At the r2SCAN + one-dimensional multiphonon theory with HSE06 coupling level, an As(O) center in monoclinic hafnium dioxide (O site, CN = 3 (Hf), d_avg = 2.08 Å, M = 0 μB (q = +1), 1 μB (q = 0)) (remark: it has rearranged away from the named sites; a lower electronic state was found; one charge is never the lowest (negative U); the host also self-traps holes; such values missed their lab check badly, and real capture can be far faster) shows a σp (direct multiphonon, 300 K, q = 0) of 3.8e-19 cm².